DFT results

When intermetallic Ti2TaBi (110) (P4/mmm, No. 123) (9.8 Å film) is calculated with r2SCAN, the mean density of states in a window of roughly ±0.2 eV centred on E_F is 0.856 states/eV per atom. When a (10-10) film of Y3RhGa3Sn2 (about 12 Å thick (on the ordered crystal's own axes), with Si for the outermost Sn) is calculated with r2SCAN, the mean density of states in a window of roughly ±0.2 eV centred on E_F is 0.331 states/eV per atom.